DFT results

Crystal	Symmetry	Case	Theory	Remark	Result
alpha-Sr2CrO4 (001)	I4/mmm	d_slab = 6.4 Å	PBE	-	surface energy 0.58 J/m²
MgCu2O3	Pmmn	(100) surface, 8.1 Å film	PBEsol	doubtful: it includes the strain energy of another functional's geometry	surface energy 1.13 J/m²
Zr2CO (110)	P4/mmm	d_slab = 9.2 Å	r2SCAN	-	density of states within about 0.2 eV of the Fermi level 0.391 states/eV per atom
Ti3Cr2N5	C2/m	-	optB86b-vdW	doubtful: the k-mesh, or the interpolation on it, may be too coarse	density of states within about 0.4 eV of the Fermi level 0.427 states/eV per atom
NiCu2Al	P3m1	(11-20) surface, 6.7 Å film	PBE	-	surface energy 1.45 J/m²
W4Se7Te	Pm	neutral Se vacancy (site 7 of 7), 24-atom cell, from the pure elements	PBE+D3(BJ)	-	defect formation energy 3.33 eV
ordered Cd0.5Zn0.5Cl2	P2/m	-	PBE+D3(BJ)	-	volume 23.3 Å³ per atom
TiMoSi2	Pmn2_1	neutral Mo-on-Ti antisite defect (Mo_Ti), 32 atoms per supercell	PBEsol	-	density of states within about 0.4 eV of the Fermi level 0.597 states/eV per atom
Al5PAs4	R3m	Ge substituting for P, 1 in 4	LAK	doubtful: it includes the strain energy of another functional's geometry	substitution energy 2.63 eV
diamond (C)	-	neutral H at an interstitial site (H_i), 54-atom cell, chemical potentials of the pure elements	r2SCAN	doubtful: it includes the strain energy of another functional's geometry	defect formation energy 5.37 eV
Tl6SiGeF14	Cmmm	-	PET-MAD-S 1.6 (machine-learned potential)	-	highest zone-centre vibration of the computed cell 717.7 cm⁻¹
ScVAs2Br2	Pm	2D sheet, 1-layer-thick film	PBE+D3(BJ)	-	mean distance to the nearest neighbour 2.502 Å; height between the outermost atoms 3.404 Å; lattice constant a 3.554 Å; lattice constant b 6.336 Å